* orthorhombic LaTa3O9 [No. 62], interstitial H atom: r2SCAN with HSE06 band edges trap level Et − Ev (+1/-1) 3.58 eV, trap depth Ec − Et (+1/-1) 0.71 eV
* orthorhombic Sr2ZnP2 [No. 36], Sr self-interstitial: r2SCAN+rVV10 with HSE06 band edges (remark: further charges may be stable) trap level Et − Ev (+2/+1) 1.16 eV, trap depth Ec − Et (+2/+1) 0.39 eV, trap level Et − Ev (+1/0) 1.25 eV, trap depth Ec − Et (+1/0) 0.29 eV
* α-bismuth tetratitanate, Nb dopant on a Ti site, 8f site, fractional coordinates 0.05, 0.25, 0.64: HSE06 (remark: further charges may be stable) trap level Et − Ev (+1/-1) 3.51 eV, trap depth Ec − Et (+1/-1) 0.09 eV
* monoclinic KSi2P3 [No. 15], As dopant on a Si site, 8f site, fractional coordinates 0.22, 0.44, 0.63: DD-RSH-CAM trap level Et − Ev (+1/0) 1.60 eV, trap depth Ec − Et (+1/0) 0.30 eV
* orthorhombic ordered MgSe0.8S0.2 [No. 71], missing Se atom, on the 4j site with fractional coordinates 0.5, 0, 0.3: r2SCAN with HSE06 band edges (remark: further charges may be stable) trap level Et − Ev (+2/+1) 2.00 eV, trap depth Ec − Et (+2/+1) 0.69 eV, trap level Et − Ev (+1/0) 2.22 eV, trap depth Ec − Et (+1/0) 0.48 eV
* BaAgP3O9 [P212121], interstitial H: r2SCAN with HSE06 band edges trap level Et − Ev (+1/-1) 3.09 eV, trap depth Ec − Et (+1/-1) 2.03 eV
* 4H-silicon carbide, pair made of a F dopant on a C site and a vanadium dopant on a Si site: HSE06 (remark: at or just beyond a band edge in HSE06) trap level Et − Ev (-1/-2) 3.14 eV, trap depth Ec − Et (-1/-2) 0.00 eV
* orthorhombic Hf3O3N2 [No. 63], S dopant on a N site: DD-RSH-CAM trap level Et − Ev (+1/-1) 4.14 eV, trap depth Ec − Et (+1/-1) 1.27 eV, trap level Et − Ev (-1/-2) 4.73 eV, trap depth Ec − Et (-1/-2) 0.68 eV, trap level Et − Ev (-2/-3) 4.99 eV, trap depth Ec − Et (-2/-3) 0.42 eV